{"formula": "glassy InGaZnO₄", "case": "metal with the most spin at an O vacancy holding one H (charge 0; with one electron trapped on metals)", "xc": "LAK on r²SCAN geometries", "remark": "not checked against measurements; a learned potential made the glass; the isotropic part lacks core polarization; such forms are almost never the stable ones; most sites may ionize in a larger cell; some sites aren't minima in HSE06; some sites ionize in HSE06", "isotropic ¹¹⁵In hyperfine coupling (mean over 11 sites where that is In) [MHz]": 5372, "isotropic ¹¹⁵In hyperfine coupling (lowest of 11 sites where that is In) [MHz]": 2123, "isotropic ¹¹⁵In hyperfine coupling (highest of 11 sites where that is In) [MHz]": 8037, "scatter (1σ) of the isotropic ¹¹⁵In hyperfine coupling (over 11 sites where that is In) [MHz]": 1841}